Simulation summary

amorphous ternary oxide containing indium and zinc in a mole ratio of 1 to 2, O atom (bonded to 1 In and 2 Zn; 2.96 Å from the defect) at an O vacancy holding one H (charge +1; as H on metal; the missing O was bonded to 2 In and 2 Zn; nearest metals Zn at 1.9 Å, In at 2.3 Å, Zn at 2.6 Å, In at 2.7 Å and Zn at 3.1 Å) by HSE06 on r2SCAN geometries (remark: such values missed their lab check; a learned potential made the glass) -> ¹⁷O quadrupolar coupling constant C_Q 3.60 MHz
the first intermediate in the aqueous cleavage of the Si-O bond of Si(OH)F2-OSiH3 (a cluster model of SiO2) by F⁻, 4 further explicit waters, etchant at 1 mol/L, associative path; at this point: adduct by ωB97M-V/SMD//B3LYP-D4 -> Wiberg bond order between the central Si and the leaving O 0.67, intrinsic atomic orbital (IAO) charge on the Si center 1.98 e, IAO partial charge of the leaving oxygen atom -1.03 e
baddeleyite-type HfO2, Sn_Hf–Ti_Hf, charge +1, spin 1/2, about C1 symmetry, nucleus: Hf with 7 O at 2.03 to 2.23 Å, 2.23 Å from the atom with the most spin by r2SCAN on HSE06 geometries (remark: hardly checked against measurements for such a metal; the isotropic part lacks core polarization) -> ¹⁷⁷Hf isotropic hyperfine parameter a_iso -13.7 MHz, ¹⁷⁷Hf anisotropic hyperfine parameter b (A∥ = a + 2b) -0.53 MHz
anatase TiO2 (space group I4_1/amd), Al_Ti center, overall spin moment 1 μB when the defect charge is 0, 0 μB when it is -1 by HISS (remark: the same atoms are lower as another defect; the carrier changes its orbital on the way; such barriers missed their lab check, and real ones can be far lower) -> classical electron capture barrier at charge 0 from the configuration coordinate diagram 0.29 eV, Marcus electron-capture barrier, q = 0 0.32 eV
amorphous Al2O3 surface with OH at an areal density of 7.2 nm⁻², N atom (in NH; bonded to H, and to O of the surface; accepting an H bond from O) of reacted atomic N (turned into NH (with H from the slab, on O)), adsorbed at an areal density of 0.90/nm² by HSE06 ΔSCF on r2SCAN+rVV10 geometries (remark: not checked against measurements; one small patch, and a learned potential made the glass; the surface is metastable, as it has a lower form; other products may be lower; less sure, as electrons probably drifted into a level that the hole pulls down; about the mean of a spin-split line) -> N 1s core-level shift with respect to N bound to 3 H atoms in gaseous NH3 -0.08 eV
RhSi (space group Pnma), helium interstitial migration, He displaces a lattice Si atom and takes its site en route, slowest direction [100] by PBEsol + harmonic transition-state theory on rescaled r2SCAN geometries and vibrations (remark: not checked against measurements) -> log₁₀ D (D in m²/s) at 100 °C -24.4, log₁₀ D (D in m²/s) at 400 °C -15.9, log₁₀ D (D in m²/s) at 800 °C -12.0, diffusion Ea (local Arrhenius slope, 400 °C) 1.40 eV, log₁₀ of the diffusivity prefactor in m²/s at 400 °C -5.5
BN (space group F-43m), PKA on the N sublattice, PKA coordinated by 4 B, 184-atom supercell, 0 K, recoil direction [-0.2 -1 -0.57], 29° from the direction to a bonded neighbor, impact parameter 0.8 Å with the B atom 1.4 Å ahead, single trajectory, PKA energy 35.7 eV by r2SCAN molecular dynamics -> recoil atom kinetic energy after 26.31 fs 0.54 eV, recoil atom kinetic energy after 39.61 fs 0.35 eV, recoil atom kinetic energy after 59.68 fs 0.53 eV, recoil atom kinetic energy after 88.36 fs 0.22 eV, recoil atom kinetic energy after 130.5 fs 0.26 eV
clean Si0.5Ge0.5(001)-2×1, band of the Si-H stretch of SiH3 bonded to Si (the higher in wavenumber of 2 such; 2 modes per cell) at the reacting site after the step Si2H6(g) → Si2H5* + H* (at the two atoms of one dimer (bare Si and bare Si)), 2.5 nm² cell by rev-vdW-DF2 (remark: the product may have lower forms) -> intensity-weighted centroid of the harmonic frequencies 2136 cm^-1
hydroxylated wurtzite ZnO(0001), with 5.6 bridging OH per nm², Sn atom (in ClHOSn; bonded to O and Cl, and to 2 O of the surface) of the adsorbed product of the step O-SnCl3* + H2O → O-SnCl2(OH)* + HCl (earlier: SnCl4 binds at O-H and loses Cl as HCl), coverage 0.92 per nm² by HSE06 ΔSCF on r2SCAN+rVV10 geometries (remark: not checked against measurements; the slab has an unscreened polarization field; the product may have lower forms; less sure, as electrons probably drifted into a level that the hole pulls down) -> Sn 3d5/2 core-level shift with respect to Sn bound to 4 Cl atoms in gaseous SnCl4 -4.91 eV
hydrolysis by water of the Si-Si bond of SiH3-SiH3 in aqueous solution (cluster model of silicon), direct mechanism in pure water, no adduct, 2 extra explicit H2O by ωB97M-V/C-PCM//B3LYP-D4 (remark: this method missed its lab check) -> relative Gibbs energy of the pre-reactive complex (25 °C, separated reactants as zero) 27.5 kJ/mol, G_rel(TS) referenced to separated reactants, Si-O bond making, Si-Si bond breaking plus H transfer, 25 °C 155.6 kJ/mol, Gibbs free energy of the product complex relative to the separated reactants at 25 °C -57.3 kJ/mol
Ge (space group Fd-3m), antimony replacing germanium at the Shockley partial of 90° character, Burgers vector 1/6⟨112⟩, line along ⟨110⟩, glide plane (111), core structure: glide set, with the single-period reconstruction, one defect per 16.1 Å of line by dielectric-dependent r2SCAN hybrid on r2SCAN geometries (remark: the same calculation in r2SCAN missed its lab check in Si; an electronic state is unsure) -> defect–dislocation binding energy at midgap EF, q = -1 at the core and q = +1 in the bulk, positive for attraction 0.36 eV
silicon on the gallium site near the interface of Si3N4 on polar-face GaN, interface 1 (Si3N4 on Ga-polar GaN(0001)), 0.8 Å into the GaN by DFT (r2SCAN) (remark: one site in one model; one charge is only metastable; the same calculation in HSE06 missed its lab check) -> thermodynamic charge transition level ε(+1/0) referenced to the GaN valence band maximum 2.99 eV, thermodynamic charge transition level ε(0/-1) referenced to the GaN valence band maximum 3.16 eV
Nb2N (space group P-31m), dissolved Mn, rich limits set by the pure elements or spontaneous vacancies, ignoring other compounds by PBEsol on r2SCAN geometries (remark: not checked against measurements) -> equilibrium interstitial diffusion activation energy Q in the Nb-rich limit, measured from its lowest-energy site 3.44 eV, equilibrium interstitial diffusion activation energy Q in the N-rich limit, measured from its lowest-energy site 5.05 eV
adsorbate-free Ru(0001), band of the symmetric Ru-O stretch of O bonded to C and three Ru (mixed with the skeletal bend at Ru bonded to O and 9 Ru; motion of the slab's own bonds; one mode per cell) at the reacting site before the step OMe* + H* → MeOH (earlier: MeOH dissociates at a bond to H), lateral cell size 1.0 nm² by r2SCAN+rVV10 (remark: not checked against measurements) -> per-cell infrared absorption intensity for light polarized normal to the surface 0.8 km/mol
the reaction NH* → H* + N* on Al/Ni-terminated NiAl(110) precovered with 7.5 Al(CH3) per nm², 0.94 nm² cell by rev-vdW-DF2 (remark: this method missed its lab check on clean surfaces' barriers; the barrier may be too high, as the path starts above the reactants' lowest state; the surface itself rearranges; the layer rearranges into a higher form than its reference, and a lower one may exist) -> Ea of the reverse step, with the products adsorbed apart as the reference 1.99 eV, change in transition-state energy from the clean surface, with both energies relative to the gas 1.65 eV
wet-etch cleavage of the Si-C bond of SiF3-CH2OH by F⁻ in water (cluster stand-in for an as-deposited or plasma-exposed low-k film), 3 additional explicit H₂O, etchant at 1 mol L⁻¹, associative reaction path by ωB97M-V/SMD//B3LYP-D4 (remark: this method missed its lab check; no saddle was found, so a constrained structure stands in for it) -> relative electronic energy of TS1 (Si–F bond forming, separated reactants = 0) -40.0 kJ/mol
Zr-O bond scission of ZrF3-OSi(OH)3 by water in aqueous solution, as a cluster model of Zr silicate, hydrolyzed in pure water, 3 more waters included explicitly by B3LYP-D4/C-PCM (remark: this method missed its lab check; the metal has fewer neighbors than in many solids, so may react far more easily than its film; the metal may hold too few waters; ωB97M-V's barriers on metals are below measured ones; forms with a further bridge, which can be much lower, were left out) -> increase in Gibbs energy at 25 °C across the pair of points setting the barrier in ωB97M-V 68.8 kJ/mol
defective SrHfO3 in the perovskite structure with 1 O vacancy and 1 Hf-site Zn per 8 f.u., lowest-energy configuration found, zero stress, space group P1, pseudocubic axes with a ≤ b ≤ c by DFT (LDA) (remark: the same calculation in r2SCAN+rVV10 missed its lab check) -> ω_soft (E ∥ a) 130 cm^-1, soft-mode frequency along the b axis 201 cm^-1, ω_soft (E ∥ c) 213 cm^-1, soft-mode dielectric strength normalised to the sum over all polar phonons (E ∥ a) 0.11, b-axis soft-mode contribution normalized to the b-axis ionic dielectric constant 0.14, relative contribution of the soft mode to the lattice dielectric constant along c 0.09
the reaction acac* + H2O2* → Hacac* + OOH* on Cu(111), Hacac: acetylacetone (enol), acac: acetylacetonate by harmonic transition-state theory on RPBE//rev-vdW-DF2 (remark: a lower minimum lies just before the saddle) -> log10 k_fwd (s⁻¹ per site, unit coverages) at 200 °C 10.9, log10 k_fwd (s⁻¹ per site, unit coverages) at 300 °C 10.7, log10 k_fwd (s⁻¹ per site, unit coverages) at 400 °C 10.7
α-cristobalite SiO2(101) at a hydroxyl coverage of 4.9 nm⁻² (one OH per silanol Si), reaction O-H* + SiMe(OMe)3 + MeNH2 → O-SiMe(OMe)2* + MeOH + MeNH2 (first ligand exchange), periodic cell with a 1.63 nm² cross section by r2SCAN+rVV10 -> d(Si–O) of the new bond in the product 1.62 Å
amorphous In-Ga-Zn oxide (In:Ga:Zn = 4:1:1), O atom (bonded to 3 In; 3.38 Å from the defect) at interstitial H (charge -1; as H on metal; nearest metals In at 1.8 Å, In at 2.1 Å, Zn at 3.0 Å, In at 3.1 Å and In at 3.4 Å) by DFT (r2SCAN) (remark: not checked against measurements; a learned potential made the glass; usually not the lowest form at this charge; without the cell's charged background, about 0.2 eV higher per unit of positive charge; with the core hole its sign may differ) -> initial-state O 1s binding energy relative to the average for oxygen in the defect-free film -0.26 eV, O 1s binding energy shift without final-state effects, relative to the same atom in the absence of the defect 0.09 eV
amorphous ternary oxide containing indium and gallium in a mole ratio of 2 to 1, In atom (bonded to 5 O at 2.09 to 2.21 Å), pristine structure from quench run 7 by LAK on r2SCAN geometries (remark: such values missed their lab check, which had only other elements; a learned potential made the glass; the sign means little, as η is near 1) -> QCC C_Q for In-115 -202 MHz
O vacancy near the amorphous SiO2/β-Ga2O3(-201) interface, a-SiO2 side, 3.1 Å from interface 2, site with 2 Si nearest neighbors by DFT (r2SCAN) (remark: one site in one model; one charge is only metastable; includes a wider rearrangement of the stack; its rebonding leaves an atom further out short of a bond; not converged with the cell's size; the same calculation in HSE06 missed its lab check) -> ε(+2/+1) above the β-Ga2O3 valence band maximum 3.42 eV
additional lanthanum atom in the amorphous GeO2 matrix, charge q = +2, EF − E_VBM = Eg/2, mean of the per-cell minimum-energy sites by PBEsol on r2SCAN geometries (remark: not checked against measurements; a learned potential made the glass; an electronic state is unsure) -> E_sol vs. bulk La -5.09 eV, solution energy relative to a free La atom -9.83 eV
splitting of surface-bound SiH3N(CH3)2 into adsorbed SiH2N(CH3)2 and one hydrogen adatom on the silicon-terminated (111) face of NiSi2 precovered with 8.7 chlorine atoms per square nanometer, simulation cell of 1.15 nm² in the surface plane by harmonic transition-state theory on RPBE//rev-vdW-DF2 (remark: the surface itself rearranges; the layer rearranges into a higher form than its reference, and a lower one may exist; may be too fast, as any rise to the separated fragments isn't counted; the reactant is unbound in this method, so this means little) -> log10 of the forward rate coefficient in s⁻¹ at 200 °C -12.8, log10 of the forward rate coefficient in s⁻¹ at 300 °C -8.6, log10 of the forward rate coefficient in s⁻¹ at 400 °C -5.6
perovskite BaTiO3 with 2 K for Ba and 1 O vacancy per 8 formula units, stress-free Cm structure, most stable atomic arrangement found by HSE06 on r2SCAN+rVV10 geometries (remark: not checked against measurements) -> calculated bandgap energy 3.74 eV
gaseous ZrCp2Cl2, name: dichlorobis(cyclopentadienyl)zirconium by binary-encounter-Bethe (BEB) theory on G0W0 levels//ωB97X-D3(BJ) (remark: not checked against measurements) -> total EI cross section (10 eV) 0.465 Å², total EI cross section (12 eV) 2.36 Å², total EI cross section (15 eV) 6.83 Å², total EI cross section (20 eV) 14.7 Å², total EI cross section (30 eV) 25.6 Å², total EI cross section (50 eV) 34.1 Å²
adsorbed CHC on RhAl(110) (mixed Al/Rh termination, Al precoverage 15.8 nm⁻²), simulation cell of 1.01 nm² in the surface plane by rev-vdW-DF2 (remark: the surface itself rearranges; an adsorbed state may be short-lived) -> nearest surface Al distance from adsorbate C 1.95 Å, C–C bond length in the adsorbate 1.41 Å, C–H bond length in the adsorbate 1.10 Å
gaseous CoCp(thf), name: (cyclopentadienyl)(tetrahydrofuran)cobalt by ωB97M-V//ωB97X-D3(BJ) (remark: not checked against measurements; the ion is at best metastable; a dipole-bound anion wouldn't show in this basis) -> AEA (anion consists of loosely bound fragments) -0.27 eV
amorphous multicomponent oxide with In, Ga and Zn cations in a mole ratio of 1:4:1, O atom (bonded to 3 Ga and 1 Zn at 1.89 to 2.19 Å), pristine structure from quench run 3 by LAK on r2SCAN geometries (remark: such values missed their lab check; a learned potential made the glass) -> ¹⁷O quadrupolar coupling constant C_Q 2.50 MHz
Rh growth on Rh(211) by thermal ALD with (1,3-cyclohexadiene)(ethylcyclopentadienyl)rhodium followed by N2H4, doses: 10 Pa for 2 s then 100 Pa for 10 s, with 5 s purges, chd: 1,3-cyclohexadiene by a mean-field microkinetic model on r2SCAN+rVV10//rev-vdW-DF2 (worse than guessing on published processes) (remark: this model missed its lab check; every site acts as a step edge in the model; the precursor already loosens a ligand as it lands; the model has no sink for the precursor's carbon, so any that stays limits growth; the slab's lower magnetic state isn't used; no growth of Rh, with solid C favoured; that may be false, as this functional puts deposition too far uphill) -> net Rh deposition per ALD cycle at 100 °C 0.00 atoms/nm², net Rh deposition per ALD cycle at 200 °C 0.00 atoms/nm²
gas-phase silylation Ru(acac)2(CO)2 + SiH2Cl2 → Ru(SiHCl2)(acac)(CO)2 + Hacac, Hacac: acetylacetone (enol), acac: acetylacetonate by transition-state theory with Eckart tunneling on r2SCAN-D4//ωB97X-D3(BJ) (remark: not checked against measurements; part of the path wasn't followed, so the barrier may be higher) -> base-10 logarithm of the limiting high-pressure rate constant k∞ in cm³ molecule⁻¹ s⁻¹ at 100 °C -25.9, base-10 logarithm of the limiting high-pressure rate constant k∞ in cm³ molecule⁻¹ s⁻¹ at 200 °C -23.7, base-10 logarithm of the limiting high-pressure rate constant k∞ in cm³ molecule⁻¹ s⁻¹ at 300 °C -22.2, base-10 logarithm of the limiting high-pressure rate constant k∞ in cm³ molecule⁻¹ s⁻¹ at 400 °C -21.2